Calculated properties

Y₃Ni₃Zn₈ (space group Immm, no. 71)
functional: DFT (r2SCAN)
Y 4d orbital occupancy per atom: 2.6
normalized first moment of the occupied Y 4d projected density of states about EF: -2.33 eV
Ni 3d orbital occupancy per atom: 9.0
normalized first moment of the occupied Ni 3d projected density of states about EF: -1.76 eV
Zn 3d orbital occupancy per atom: 9.9
normalized first moment of the occupied Zn 3d projected density of states about EF: -7.46 eV

MgSn₂O₂(PO₄)₂ (space group Fdd2, no. 43)
functional: DFT (r2SCAN)
Sn 5s orbital occupancy per atom: 0.7
Sn 5s-band center vs. VBM (occupied states): -7.13 eV
Sn 5p orbital occupancy per atom: 0.9
Sn 5p-band center vs. VBM (occupied states): -4.60 eV
P 3p orbital occupancy per atom: 1.0
P 3p-band center vs. VBM (occupied states): -4.96 eV

C₁₀H₁₉NO₆ (space group P1, no. 1)
functional: r²SCAN+rVV10
C 2p orbital occupancy per atom: 2.7
C 2p-band center vs. VBM (occupied states): -5.49 eV
H 1s orbital occupancy per atom: 0.7
H 1s-band center vs. VBM (occupied states): -5.54 eV
O 2p orbital occupancy per atom: 4.7
O 2p-band center vs. VBM (occupied states): -3.82 eV

La₄YIn (space group P2₁/m, no. 11)
functional: DFT (r2SCAN)
La 5d orbital occupancy per atom: 2.3
normalized first moment of the occupied La 5d projected density of states about EF: -1.05 eV
La 4f orbital occupancy per atom: 0.1
normalized first moment of the occupied La 4f projected density of states about EF: -0.67 eV
Y 4d orbital occupancy per atom: 1.8
normalized first moment of the occupied Y 4d projected density of states about EF: -0.99 eV

Np(PO₄)Cl (space group C2/m, no. 12)
functional: r²SCAN+U
Np 6d orbital occupancy per atom: 1.4
Np 6d-band center vs. VBM (occupied states): -3.92 eV
Np 5f orbital occupancy per atom: 3.6
Np 5f-band center vs. VBM (occupied states): -0.87 eV
P 3p orbital occupancy per atom: 1.0
P 3p-band center vs. VBM (occupied states): -5.62 eV

Ag₄Au₄In₃ (space group Immm, no. 71)
functional: DFT (r2SCAN)
Ag 4d orbital occupancy per atom: 9.8
normalized first moment of the occupied Ag 4d projected density of states about EF: -4.87 eV
Au 5d orbital occupancy per atom: 9.7
normalized first moment of the occupied Au 5d projected density of states about EF: -4.71 eV
In 5s orbital occupancy per atom: 1.3
normalized first moment of the occupied In 5s projected density of states about EF: -5.81 eV

Ca₃Rh (space group P6₃/m, no. 176)
functional: DFT (r2SCAN)
Rh 4d orbital occupancy per atom: 9.1
normalized first moment of the occupied Rh 4d projected density of states about EF: -1.81 eV

NiC₄N₆ (space group P4₂/mnm, no. 136)
functional: DFT (r2SCAN)
Ni 3d orbital occupancy per atom: 8.2
Ni 3d-band center vs. VBM (occupied states): -1.85 eV
C 2p orbital occupancy per atom: 2.1
C 2p-band center vs. VBM (occupied states): -4.95 eV
N 2p orbital occupancy per atom: 3.8
N 2p-band center vs. VBM (occupied states): -4.25 eV

PbSe (space group P6₃/mmc, no. 194)
functional: r²SCAN+rVV10
Pb 6s orbital occupancy per atom: 1.9
Pb 6s-band center vs. VBM (occupied states): -7.58 eV
Pb 6p orbital occupancy per atom: 1.6
Se 4p orbital occupancy per atom: 4.6
Se 4p-band center vs. VBM (occupied states): -2.31 eV

Ca₃Cr₂Si₄O₁₄ (space group C2/c, no. 15)
functional: r²SCAN+U
Cr 3d orbital occupancy per atom: 4.1
Cr 3d-band center vs. VBM (occupied states): -2.47 eV
Si 3p orbital occupancy per atom: 0.9
Si 3p-band center vs. VBM (occupied states): -6.44 eV
O 2p orbital occupancy per atom: 5.2
O 2p-band center vs. VBM (occupied states): -4.47 eV

MgFeRh₂C (space group P4/mmm, no. 123)
functional: DFT (r2SCAN)
Fe 3d orbital occupancy per atom: 6.6
normalized first moment of the occupied Fe 3d projected density of states about EF: -3.12 eV
Rh 4d orbital occupancy per atom: 8.3
normalized first moment of the occupied Rh 4d projected density of states about EF: -3.07 eV
C 2p orbital occupancy per atom: 3.4
normalized first moment of the occupied C 2p projected density of states about EF: -5.87 eV

Sr₆Au₂Zn (space group Fmmm, no. 69)
functional: r²SCAN+rVV10
Au 5d orbital occupancy per atom: 9.9
normalized first moment of the occupied Au 5d projected density of states about EF: -4.55 eV
Zn 3d orbital occupancy per atom: 10
normalized first moment of the occupied Zn 3d projected density of states about EF: -7.18 eV

Sn₂Se₃S (space group P-1, no. 2)
functional: r²SCAN+rVV10
Sn 5s orbital occupancy per atom: 1.2
Sn 5s-band center vs. VBM (occupied states): -7.48 eV
Sn 5p orbital occupancy per atom: 2.1
Se 4p orbital occupancy per atom: 4.4
Se 4p-band center vs. VBM (occupied states): -1.91 eV
S 3p orbital occupancy per atom: 4.6

Eu₂RuH₆ (space group Fm-3m, no. 225)
functional: DFT (r2SCAN)
H 1s orbital occupancy per atom: 1.1
H 1s-band center vs. VBM (occupied states): -5.31 eV

Ru2Zn2Ge (space group P4/mbm)
functional: DFT (r2SCAN)
Ru 4d orbital occupancy per atom: 7.8
normalized first moment of the occupied Ru 4d projected density of states about EF: -2.21 eV
Zn 3d orbital occupancy per atom: 10
normalized first moment of the occupied Zn 3d projected density of states about EF: -7.01 eV
Ge 4s orbital occupancy per atom: 1.4
normalized first moment of the occupied Ge 4s projected density of states about EF: -9.26 eV

Ba₂RhSn₆ (space group P-3m1, no. 164)
functional: DFT (r2SCAN)
Sn 5p orbital occupancy per atom: 2.8
normalized first moment of the occupied Sn 5p projected density of states about EF: -2.71 eV